Within r²SCAN+D3(BJ), Al2PAsO8 [Cmmm] is found to have a static k value of 11.5.